DFT results

GGA-PBE run on rocksalt NaF, +0.75% biaxial strain in the (111) plane finished: strain energy = 0.225 meV/atom, direction-averaged in-plane stress σip (positive for tension) = 0.655 GPa
MACE-MPA-0 (machine-learned potential) run on magnesium nickel oxide (MgNiO₂) in R-3m, +2.4% biaxial strain in the (0001) plane, other dimensions held finished: strain energy = 14.62 meV/atom, direction-averaged in-plane stress σip (positive for tension) = 9.694 GPa
GGA-PBEsol run on ScGaInAlO₆ in Cm, +1.6% uniaxial strain along [010] finished: strain energy = 2.148 meV/atom, tension-positive uniaxial stress = 3.762 GPa
Stillinger-Weber (force field) run on Cd₂HgS₂Se in P3m1, -0.8% biaxial strain in the (0001) plane finished: strain energy = 1.252 meV/atom, direction-averaged in-plane stress σip (positive for tension) = -0.977 GPa
PET-OMAD-S (machine-learned potential) run on copper nickel iron sulfide (CuNi₄FeS₈) in F-43m, +1% uniaxial strain along [111] finished: strain energy = 0.540 meV/atom, tension-positive uniaxial stress = 1.207 GPa
GGA-PBE run on Sc2InHf2N5 in R-3m, -1% uniaxial strain along [11-20] finished: strain energy = 1.363 meV/atom, tension-positive uniaxial stress = -3.223 GPa
GFN1-xTB (tight binding) run on tin silicide (SnSi₂) in Cm, +3.6% uniaxial strain along [100], other dimensions held finished: strain energy = 13.01 meV/atom, tension-positive uniaxial stress = 4.493 GPa
PET-OMAD-S (machine-learned potential) run on Si₂CGe in Cm, +2.4% shear strain between [010] and [001] finished: strain energy = 2.343 meV/atom, σ_shear = 2.073 GPa
GFN1-xTB (tight binding) run on cobalt nickel silicide (Co₃Ni₂Si₁₀) in C2/m, -4.5% biaxial strain in the (001) plane finished: strain energy = 27.54 meV/atom, direction-averaged in-plane stress σip (positive for tension) = -6.798 GPa
GGA-PBE run on yttrium zinc oxide (Y₂ZnO₄) in R3m, -3% biaxial strain in the (11-20) plane finished: strain energy = 11.88 meV/atom, direction-averaged in-plane stress σip (positive for tension) = -3.983 GPa
GFN1-xTB (tight binding) run on Ti2CN in Cmmm, +1.5% shear strain between [100] and [010] finished: strain energy = 0.783 meV/atom, σ_shear = 1.741 GPa
spline MEAM (force field) run on R8 Si in R-3, -1% biaxial strain in the (0001) plane (remark: doubtful: this method may have relaxed the cell to another structure than the given one) finished: strain energy = 4.235 meV/atom, direction-averaged in-plane stress σip (positive for tension) = -3.933 GPa
CHGNet 0.3.0 (machine-learned potential) run on rubidium lanthanum titanium oxide (RbLaTiO₄) in I4mm, -0.8% biaxial strain in the (100) plane finished: strain energy = 0.791 meV/atom, direction-averaged in-plane stress σip (positive for tension) = -0.907 GPa
EAM (force field) run on Zr2FePt3 in R-3m, +3.6% shear strain between [0001] and [1-100] finished: strain energy = 3.451 meV/atom, σ_shear = 1.813 GPa
GGA-PBE run on Al₂PSb in P-4m2, -2.4% uniaxial strain along [100] finished: strain energy = 4.718 meV/atom, tension-positive uniaxial stress = -2.469 GPa
GFN1-xTB (tight binding) run on 3C-SiC in F-43m, -1.2% uniaxial strain along [001] finished: strain energy = 1.237 meV/atom, tension-positive uniaxial stress = -2.911 GPa
MACE-MPA-0 (machine-learned potential) run on NbWCN in P3m1, +1.5% biaxial strain in the (0001) plane finished: strain energy = 6.966 meV/atom, direction-averaged in-plane stress σip (positive for tension) = 6.661 GPa
GGA-PBEsol run on In₄Te₂SeS in Fmm2, +1% biaxial strain in the (010) plane finished: strain energy = 0.795 meV/atom, direction-averaged in-plane stress σip (positive for tension) = 0.643 GPa
GGA-PBE run on CdZn₅S₅Se in P3m1, -2% biaxial strain in the (11-20) plane finished: strain energy = 6.456 meV/atom, direction-averaged in-plane stress σip (positive for tension) = -2.285 GPa
GGA-PBE run on wurtzite InN, -3% biaxial strain in the (10-10) plane, other dimensions held finished: strain energy = 27.34 meV/atom, direction-averaged in-plane stress σip (positive for tension) = -9.445 GPa
PET-OMat-S (machine-learned potential) run on zincblende CdSe, +1.5% shear strain between [001] and [110] finished: strain energy = 0.444 meV/atom, σ_shear = 0.321 GPa
PET-OMat-S (machine-learned potential) run on gallium aluminum nitride (GaAlN₂) in P3m1, -1.2% biaxial strain in the (0001) plane finished: strain energy = 4.455 meV/atom, direction-averaged in-plane stress σip (positive for tension) = -5.434 GPa
PBEsol+D3(BJ) run on Hg₂SSe in P3m1, -3.6% biaxial strain in the (0001) plane, other dimensions held finished: strain energy = 31.16 meV/atom, direction-averaged in-plane stress σip (positive for tension) = -5.538 GPa
GGA-PBE run on tantalum niobium vanadium oxide (Ta₂NbVO₁₀) in Pm, -1% biaxial strain in the (100) plane finished: strain energy = 3.660 meV/atom, direction-averaged in-plane stress σip (positive for tension) = -3.991 GPa